1. FeYF6 (space group C2/m, monoclinic): DFT-LDA (remark: doubtful) average electron effective mass 5.09 m₀
2. WTe2 (space group P-6m2), sheet, 3 layers: r2SCAN meta-GGA average electron effective mass 0.30 m₀
3. Ca2Ti2S3O3 (space group Fmm2): BEEF-vdW (remark: doubtful) average electron effective mass 0.61 m₀
4. GaInSe2 (space group Pmma, orthorhombic), freestanding sheet, number of layers: 1: HSE06+D3 average electron effective mass 0.17 m₀
5. Y2O2BrI (space group P4mm, tetragonal): rVV10 average electron effective mass 0.51 m₀
6. Zn2Al3GaSe8 (space group R-3m): HSE06 hybrid DFT average electron effective mass 0.25 m₀
7. Pb2GeBr6 (space group P-31m, trigonal): GLLB-SC average electron effective mass 0.45 m₀
8. AlCuSeTe (space group Cc, monoclinic): PBEsol+D3(BJ) average electron effective mass 0.12 m₀
9. TaLa2N3O (space group Immm, orthorhombic): GGA-PBEsol (remark: doubtful: the gap is so narrow that the bands may be inverted) average electron effective mass 0.26 m₀
10. Hf2SiGeO8 (space group I-4m2, tetragonal): r2SCAN meta-GGA average electron effective mass 0.59 m₀
11. Mn2MgCl6 (space group C2/m, monoclinic): HSE06 hybrid DFT (remark: not the ground state; doubtful) average electron effective mass 1.26 m₀
12. AuPS2 (space group Pm, monoclinic): rev-vdW-DF2 average electron effective mass 0.35 m₀
13. CsRb3Te2Cl8Br4 (space group P-4m2): r2SCAN meta-GGA average electron effective mass 0.55 m₀
14. BiLi2CsBr6 (space group R-3, rhombohedral): HISS average electron effective mass 0.79 m₀
15. Al4CaBaSe4Te4 (space group C222, orthorhombic): r2SCAN meta-GGA average electron effective mass 0.45 m₀
16. Ag2Cr2SbS6 (space group C2/m, monoclinic): r2SCAN meta-GGA average electron effective mass 0.54 m₀